DFT results

According to r2SCAN, an orthorhombic YCrRu(101) slab in Imma has a surface energy of 1.72 J/m². According to r2SCAN+rVV10, the (1-11) surface of HgZn2In4Se9 in P1 (remark: perhaps lowered by a distortion) has a surface energy of 0.59 J/m². At the r2SCAN level, a triclinic Sr₈Ru₄WTeO₂₄(001) slab in P1̄ shows a surface energy of 0.66 J/m². At the r2SCAN level, an orthorhombic NbV₂Mn₆(133) slab in Fmmm shows a surface energy of 1.93 J/m². At the r2SCAN level, the (310) surface of LaNiSb in F-43m (no spin) shows a surface energy of 0.98 J/m². According to r2SCAN, an orthorhombic Ta₃CoB₃(131) slab in Cmcm has a surface energy of 3.52 J/m². According to r2SCAN+rVV10, a cubic K₃BiTe₃(201) slab in P2₁3 has a surface energy of 0.33 J/m². At the r2SCAN+rVV10 level, a monoclinic CsRbCu₄F₁₂(100) slab in P2₁ shows a surface energy of 0.70 J/m². According to r2SCAN+D4, a trigonal Ge₂As₂Te₅(0001) slab in P3̄m1 has a surface energy of 0.13 J/m². At the r2SCAN level, an orthorhombic Mn₂IrPt(010) slab in Cmmm shows a surface energy of 2.62 J/m². According to r2SCAN, a cubic Zn₂Co₃IrS₈(111) slab in P4̄3m (no spin) (remark: may be polar) has a surface energy of 1.17 J/m². At the r2SCAN+rVV10 level, the (100) surface of CsMoO3F in P-421m shows a surface energy of 0.48 J/m². At the r2SCAN level, a trigonal NiPd₂(011̄1) slab in P3̄m1 shows a surface energy of 1.58 J/m². According to r2SCAN+rVV10, a B8 MgTe(202̄3) slab has a surface energy of 0.56 J/m². At the r2SCAN+rVV10 level, a monoclinic FeTe₂(201) slab in C2/m shows a surface energy of 0.51 J/m². According to r2SCAN+rVV10, an orthorhombic CsNdHgPo₃(130) slab in Cmcm (remark: perhaps lowered by a distortion) has a surface energy of 0.32 J/m².